Computed values

With r2SCAN+rVV10, we obtain for monoclinic Ra$_{5}$MoN$_{5}$ (C2/m, monoclinic) a ρ$_{calc}$ of 7.07 g/cm3, an energy relative to competing phases of -8 meV per atom and an E$_{coh}$ of 4.32 eV per atom. With r2SCAN+rVV10, we obtain for monoclinic Sr$_{2}$GaGeP (P2$_{1}$/m, monoclinic) a ρ$_{calc}$ of 4.12 g/cm3, an energy relative to competing phases of 47 meV per atom and an E$_{coh}$ of 3.78 eV per atom. Calculations on monoclinic CaPb$_{2}$O$_{2}$Cl$_{2}$ (C2/m, monoclinic) with optB86b-vdW yield a ρ$_{calc}$ of 5.86 g/cm3 and an energy relative to competing phases of -14 meV per atom. Calculations on tetragonal La$_{2}$InGe$_{2}$ (P4/mbm, tetragonal) with r2SCAN+rVV10 yield a ρ$_{calc}$ of 6.83 g/cm3, an energy relative to competing phases of -40 meV per atom, an E$_{coh}$ of 4.73 eV per atom and a density of states at the Fermi energy of 0.46 per eV per atom. When HfS3 (P21/m) is measured, the density is 5.7 g/cm³. With rev-vdW-DF2, we obtain for monoclinic HfS$_{3}$ (P2$_{1}$/m, monoclinic) a ρ$_{calc}$ of 5.60 g/cm3 and an energy relative to competing phases of -56 meV per atom. With DFT (r2SCAN), we obtain for Mg6SeS5 (C2/m) a ρ$_{calc}$ of 2.95 g/cm3, an energy relative to competing phases of 9 meV per atom and an E$_{coh}$ of 3.93 eV per atom. Calculations on orthorhombic Mg$_{2}$Co$_{5}$B$_{4}$ (Pbam, orthorhombic) with DFT (r2SCAN) yield a ρ$_{calc}$ of 6.22 g/cm3, an energy relative to competing phases of 31 meV per atom, an E$_{coh}$ of 4.90 eV per atom and a density of states at the Fermi energy of 0.26 per eV per atom. Calculations on CdBeSi2N4 (I-4) with DFT (r2SCAN) yield a ρ$_{calc}$ of 4.80 g/cm3, an energy relative to competing phases of 180 meV per atom and an E$_{coh}$ of 5.06 eV per atom. Calculations on tetragonal Ca$_{2}$MnZn$_{2}$As$_{2}$O$_{2}$ (I4/mmm, tetragonal) with DFT (r2SCAN) yield a ρ$_{calc}$ of 5.03 g/cm3, an energy relative to competing phases of 61 meV per atom, an E$_{coh}$ of 3.94 eV per atom and a density of states at the Fermi energy of 0.10 per eV per atom. With r2SCAN+U, we obtain for monoclinic NaGaW$_{2}$O$_{8}$ (C2/c, monoclinic) a ρ$_{calc}$ of 7.22 g/cm3 and an energy relative to competing phases of -8 meV per atom. With DFT (r2SCAN), we obtain for cubic Mg$_{3}$GaN (Pm-3m, cubic) a ρ$_{calc}$ of 3.38 g/cm3, an energy relative to competing phases of 91 meV per atom, an E$_{coh}$ of 3.01 eV per atom and a density of states at the Fermi energy of 0.27 per eV per atom. When NaNbO3 (lueshite, Pbcm) is measured, the density is 4.44 g/cm³. Calculations on ilmenite-type NaNbO3 (R-3) with DFT (PBEsol) yield a ρ$_{calc}$ of 4.25 g/cm3 and an energy relative to competing phases of -46 meV per atom. With DFT (r2SCAN), we obtain for tetragonal Sc$_{7}$Sn$_{3}$N$_{2}$ (I4/mmm, tetragonal) a ρ$_{calc}$ of 5.02 g/cm3, an energy relative to competing phases of 15 meV per atom, an E$_{coh}$ of 5.16 eV per atom and a density of states at the Fermi energy of 0.52 per eV per atom. Calculations on tetragonal Ti$_{2}$Sn$_{3}$O$_{10}$ (P-42$_{1}$m, tetragonal) with DFT (r2SCAN) yield a ρ$_{calc}$ of 5.93 g/cm3, an energy relative to competing phases of 23 meV per atom and an E$_{coh}$ of 5.60 eV per atom. Calculations on LaScTeO6 (P-31c) with DFT (r2SCAN) yield a ρ$_{calc}$ of 5.33 g/cm3, an energy relative to competing phases of 7 meV per atom and an E$_{coh}$ of 5.74 eV per atom. In the lab, NbN (fcc, Fm-3m) shows a density of 8.4 g/cm³ (298 K). In the lab, NbN (phase not stated) shows a cohesive energy of 7.51 eV per atom. Calculations on hexagonal NbN (P-62m, hexagonal) with DFT (r2SCAN) yield a ρ$_{calc}$ of 7.75 g/cm3, an energy relative to competing phases of -103 meV per atom, an E$_{coh}$ of 6.95 eV per atom and a density of states at the Fermi energy of 0.12 per eV per atom. Calculations on MnCu5 (C2/m) with DFT (r2SCAN) yield a ρ$_{calc}$ of 8.61 g/cm3, an energy relative to competing phases of 26 meV per atom, an E$_{coh}$ of 3.79 eV per atom and a density of states at the Fermi energy of 0.35 per eV per atom. Calculations on Nb2Cr2C3 (Cmcm) with DFT (r2SCAN) yield a ρ$_{calc}$ of 7.14 g/cm3, an energy relative to competing phases of 183 meV per atom, an E$_{coh}$ of 6.28 eV per atom and a density of states at the Fermi energy of 0.38 per eV per atom. With DFT (r2SCAN), we obtain for α′-Ag$_{3}$In (Pm-3m, cubic) a ρ$_{calc}$ of 9.91 g/cm3, an energy relative to competing phases of 12 meV per atom, an E$_{coh}$ of 2.79 eV per atom and a density of states at the Fermi energy of 0.29 per eV per atom. Calculations on monoclinic CuBSeS (Cc, monoclinic) with DFT (r2SCAN) yield a ρ$_{calc}$ of 4.99 g/cm3, an energy relative to competing phases of 35 meV per atom and an E$_{coh}$ of 4.20 eV per atom. Calculations on orthorhombic SrMg$_{2}$UN$_{4}$ (Fmm2, orthorhombic) with DFT (r2SCAN) yield a ρ$_{calc}$ of 6.54 g/cm3, an energy relative to competing phases of 163 meV per atom and an E$_{coh}$ of 4.87 eV per atom. With r2SCAN+rVV10, we obtain for CuGaGeTe4 (I-4) a ρ$_{calc}$ of 5.85 g/cm3, an energy relative to competing phases of -5 meV per atom and an E$_{coh}$ of 3.22 eV per atom. Calculations on Zn3BeSe4 (P-43m) with DFT (r2SCAN) yield a ρ$_{calc}$ of 5.09 g/cm3, an energy relative to competing phases of 17 meV per atom and an E$_{coh}$ of 3.15 eV per atom. With r2SCAN+rVV10, we obtain for CsAg6Cl12 (R-3) a ρ$_{calc}$ of 4.32 g/cm3, an energy relative to competing phases of 26 meV per atom, an E$_{coh}$ of 2.66 eV per atom and a density of states at the Fermi energy of 0.53 per eV per atom. In experiments on TaS2 (trigonal), the density is 7.16 g/cm³ (powder, x-ray diffraction). With r2SCAN+rVV10, we obtain for 4Hb-TaS2 (P63/mmc) a ρ$_{calc}$ of 7.01 g/cm3, an energy relative to competing phases of -8 meV per atom and a density of states at the Fermi energy of 0.41 per eV per atom. With r2SCAN+rVV10, we obtain for orthorhombic ScInTe$_{3}$ (Cmc2$_{1}$, orthorhombic) a ρ$_{calc}$ of 5.46 g/cm3, an energy relative to competing phases of 18 meV per atom and an E$_{coh}$ of 3.79 eV per atom. With DFT (r2SCAN), we obtain for hexagonal SrCu$_{3}$Si$_{2}$ (P6/mmm, hexagonal) a ρ$_{calc}$ of 5.77 g/cm3, an energy relative to competing phases of 184 meV per atom, an E$_{coh}$ of 3.95 eV per atom and a density of states at the Fermi energy of 0.36 per eV per atom. Calculations on orthorhombic Tb$_{3}$Au$_{3}$Ga$_{8}$ (Immm, orthorhombic) with DFT (r2SCAN) yield a ρ$_{calc}$ of 10.31 g/cm3, an energy relative to competing phases of 39 meV per atom and a density of states at the Fermi energy of 0.23 per eV per atom. With DFT (r2SCAN), we obtain for orthorhombic GdTiO$_{3}$ a ρ$_{calc}$ of 7.16 g/cm3, an energy relative to competing phases of 2 meV per atom and an E$_{coh}$ of 6.94 eV per atom. With r2SCAN+U+rVV10, we obtain for monoclinic Ca$_{2}$Ti$_{3}$O$_{8}$ (C2/m, monoclinic) a ρ$_{calc}$ of 3.67 g/cm3 and an energy relative to competing phases of 18 meV per atom. With DFT (r2SCAN), we obtain for trigonal TiNb$_{2}$C$_{3}$ (P-3m1, trigonal) a ρ$_{calc}$ of 6.85 g/cm3, an energy relative to competing phases of 10 meV per atom, an E$_{coh}$ of 7.50 eV per atom and a density of states at the Fermi energy of 0.31 per eV per atom. Calculations on tetragonal Hf$_{3}$Ge$_{2}$ (P4/mbm, tetragonal) with DFT (r2SCAN) yield a ρ$_{calc}$ of 12.09 g/cm3, an energy relative to competing phases of -15 meV per atom, an E$_{coh}$ of 6.18 eV per atom and a density of states at the Fermi energy of 0.60 per eV per atom.